When a free-standing 2D crystal of ordered PbS₀.₅Se₀.₅ (-0.8% in-plane biaxial strain) is calculated with DFT (PBEsol), the average nearest-neighbor distance ⟨d_NN⟩ is 2.726 Å, the height difference Δz between the highest and lowest atoms is 2.789 Å, the minimum first-shell distance around S is 2.674 Å and the longest S bond length in the first coordination shell is 2.993 Å.
When SrCaTi₄O₁₀ (strontium calcium titanium oxide) (P1, triclinic) ((100) in-plane biaxial strain of -2%) is calculated with HSE12, the calculated minimum direct band gap is 5.210 eV.
When BaIrRh2In4 (R-3m) (+4.5% biaxial strain in the (11-20) plane) is calculated with v2-sregTM, the density of electronic states g(E) within roughly 0.2 eV on either side of the Fermi level is 0.574 states/eV per atom.
When In5AlGa2PAs7 (Pm) (-3% biaxial strain in the (100) plane) is calculated with B3PW91, the calculated minimum direct band gap is 1.090 eV.
We ran LAK on PtF₂ (platinum fluoride) (P4₂/mnm, tetragonal) (same cell size and shape as NiF₂) (remark: doubtful: a missing or small moment may come from starting with too little spin, or none) and found that its density of electronic states g(E) within roughly 0.2 eV on either side of the Fermi level is 0.594 states/eV per atom.
We ran r2SCAN meta-GGA on AgZnTaO₄ (silver zinc tantalum oxide) (I4̄, tetragonal) and found that its formation energy per atom is -1.94 eV atom⁻¹.
When the Mg-Zr-Mn compound Mg₂Zr₂Mn (I4/mmm, tetragonal) (uniaxially strained by -2% along [110]) is calculated with DFT (PBEsol), the density of electronic states g(E) within roughly 0.2 eV on either side of the Fermi level is 0.762 states/eV per atom, the energy relative to the unstrained structure is 0.451 meV per atom and the longitudinal stress in uniaxial tension (+) or compression (−) is -0.418 GPa.
When the Ca-Au-Bi compound CaAuBi (P6₃mc, hexagonal) ((0001) in-plane biaxial strain of -1.5%) is calculated with DFT (PBEsol), the density of electronic states g(E) within roughly 0.2 eV on either side of the Fermi level is 0.181 states/eV per atom, the energy relative to the unstrained structure is 5.670 meV per atom and the half-trace of the in-plane stress tensor (compression negative) is -2.368 GPa.
When Fe₅Si (iron silicide) (P3̄m1, trigonal) (biaxially strained by +1% in the (0001) plane, cell otherwise fixed) is calculated with PBEsol+DMFT, the long-time d-shell moment in the paramagnet (maximum over sites) is 2.243 μ_B and the largest instantaneous d-shell magnetic moment is 2.555 μ_B.
We ran HSE06+D3(BJ) on In4Te2SeS (R3m) and found that its calculated minimum direct band gap is 0.854 eV, its shear modulus (VRH average) is 18.08 GPa, its aggregate Young's modulus Y (VRH) is 45.73 GPa, its elastic stiffness constant C11 is 69.44 GPa, its elastic stiffness constant C12 is 23.01 GPa and its elastic stiffness constant C13 is 18.39 GPa.
We ran PBEsol+DMFT on MnFe₃N₄ (manganese iron nitride) (Pmm2, orthorhombic) and found that its long-time d-shell moment in the paramagnet (maximum over sites) is 1.074 μ_B, its largest instantaneous d-shell magnetic moment is 2.198 μ_B and its quasiparticle mass enhancement is 1.823.
When In2Al4As5Bi (P3m1) (-2.25% biaxial strain in the (0001) plane, other dimensions held) is calculated with r2SCAN meta-GGA, the energy relative to the unstrained structure is 13.55 meV per atom and the half-trace of the in-plane stress tensor (compression negative) is -3.861 GPa.